Compound	Symmetry	System	Functional	Result
Na3CrF6	P21/c	-	r²SCAN	Wulff-shape surface energy Σγ_hkl A_hkl/ΣA_hkl 0.56 J/m^2; largest {hkl} Wulff area fraction 23 %; degree of flatness of the equilibrium particle shape 1.02; elongation of the Wulff shape 1.002; equilibrium crystal shape (ECS) sphericity Ψ 0.94; nanoparticle formation energy (size 5 nm) -3.047 eV atom⁻¹
Ca9O2Sn3	P4/mmm	-	r2SCAN+rVV10	Wulff-shape surface energy Σγ_hkl A_hkl/ΣA_hkl 0.97 J/m^2; largest {hkl} Wulff area fraction 28 %; degree of flatness of the equilibrium particle shape 1.07; elongation of the Wulff shape 1; equilibrium crystal shape (ECS) sphericity Ψ 0.96; nanoparticle formation energy (size 5 nm) -1.282 eV atom⁻¹
C40 VSi2	P6422	-	GGA-PBEsol	Wulff-shape surface energy Σγ_hkl A_hkl/ΣA_hkl 2.32 J/m^2; degree of flatness of the equilibrium particle shape 1; elongation of the Wulff shape 1.1; equilibrium crystal shape (ECS) sphericity Ψ 0.96; nanoparticle formation energy (size 5 nm) -0.366 eV atom⁻¹
Zr2GeTe	P63/mmc	-	r²SCAN	Wulff-shape surface energy Σγ_hkl A_hkl/ΣA_hkl 1.20 J/m^2; largest {hkl} Wulff area fraction 37.5 %; degree of flatness of the equilibrium particle shape 1; elongation of the Wulff shape 1.06; equilibrium crystal shape (ECS) sphericity Ψ 0.94; nanoparticle formation energy (size 5 nm) -0.796 eV atom⁻¹
B4TaTi2W	Pmm2	-	r²SCAN	Wulff-shape surface energy Σγ_hkl A_hkl/ΣA_hkl 3.462 J/m^2; largest {hkl} Wulff area fraction 37 %; degree of flatness of the equilibrium particle shape 1.02; elongation of the Wulff shape 1.02; equilibrium crystal shape (ECS) sphericity Ψ 0.95; nanoparticle formation energy (size 5 nm) -0.582 eV atom⁻¹
Ca2GaIr2	C2/c	-	r2SCAN+rVV10	Wulff-shape surface energy Σγ_hkl A_hkl/ΣA_hkl 1.34 J/m^2; largest {hkl} Wulff area fraction 35 %; degree of flatness of the equilibrium particle shape 1.04; elongation of the Wulff shape 1.08; equilibrium crystal shape (ECS) sphericity Ψ 0.94; nanoparticle formation energy (size 5 nm) -0.376 eV atom⁻¹
Mo4Ta3Ti2	I4/mmm	-	r²SCAN	Wulff-shape surface energy Σγ_hkl A_hkl/ΣA_hkl 2.55 J/m^2; degree of flatness of the equilibrium particle shape 1.02; elongation of the Wulff shape 1; equilibrium crystal shape (ECS) sphericity Ψ 0.95; nanoparticle formation energy (size 5 nm) 0.237 eV atom⁻¹
ZrTi2O6	Pbcn	-	r²SCAN	Wulff-shape surface energy Σγ_hkl A_hkl/ΣA_hkl 1.19 J/m^2; largest {hkl} Wulff area fraction 55 %; degree of flatness of the equilibrium particle shape 1.22; elongation of the Wulff shape 1.07; equilibrium crystal shape (ECS) sphericity Ψ 0.93; nanoparticle formation energy (size 5 nm) -3.364 eV atom⁻¹
CuZn7	P-6m2	-	r2SCAN+rVV10	Wulff-shape surface energy Σγ_hkl A_hkl/ΣA_hkl 1.184 J/m^2; largest {hkl} Wulff area fraction 32 %; degree of flatness of the equilibrium particle shape 1; elongation of the Wulff shape 1.05; equilibrium crystal shape (ECS) sphericity Ψ 0.94; nanoparticle formation energy (size 5 nm) 0.077 eV atom⁻¹
AlCu2Se3	Imm2	face: (1 0 0)	r2SCAN+rVV10	Wulff-shape surface energy Σγ_hkl A_hkl/ΣA_hkl 0.60 J/m^2; largest {hkl} Wulff area fraction 22 %; degree of flatness of the equilibrium particle shape 1.016; elongation of the Wulff shape 1.19; equilibrium crystal shape (ECS) sphericity Ψ 0.94; nanoparticle formation energy (size 5 nm) -0.456 eV atom⁻¹
CaCrF4	I4/mcm	-	GGA-PBEsol	Wulff-shape surface energy Σγ_hkl A_hkl/ΣA_hkl 0.53 J/m^2; largest {hkl} Wulff area fraction 49 %; degree of flatness of the equilibrium particle shape 1; elongation of the Wulff shape 1.26; equilibrium crystal shape (ECS) sphericity Ψ 0.91; nanoparticle formation energy (size 5 nm) -3.000 eV atom⁻¹
P4SY5	I4/mmm	-	r2SCAN+rVV10	Wulff-shape surface energy Σγ_hkl A_hkl/ΣA_hkl 0.96 J/m^2; degree of flatness of the equilibrium particle shape 1; elongation of the Wulff shape 1.07; equilibrium crystal shape (ECS) sphericity Ψ 0.81; nanoparticle formation energy (size 5 nm) -1.815 eV atom⁻¹